| Compound | System | Theory | Remark | Result |
|---|---|---|---|---|
| corundum (aluminum oxide) | chlorine–yttrium defect pair (ClO–YAl), charge 0, spin 1/2, about C1 symmetry | DD-PBE0 on HSE06 geometries | this charge is never the stable one | spin population summed over all Al atoms 0.10 electrons; spin population summed over all Cl atoms 0.09 electrons; spin population summed over all O atoms 0.30 electrons; spin population summed over all Y atoms 0.51 electrons |
| wurtzite aluminum nitride | gold-for-aluminum substitution (AuAl), charge +2, spin 1, about C3v symmetry | r²SCAN on HSE06 geometries | - | spin population summed over all Al atoms 0.05 electrons; spin population summed over all Au atoms 0.44 electrons; spin population summed over all N atoms 1.51 electrons |